First-principles data

Compound  Space group  System  Theory  Density of states within about 0.4 eV of the Fermi energy [states/eV per atom]
orthorhombic B<sub>2</sub>LaOs<sub>2</sub>  Fddd, No. 70  neutral interstitial Xe (Xe<sub>i</sub>), 30-atom simulation cell  r²SCAN  0.305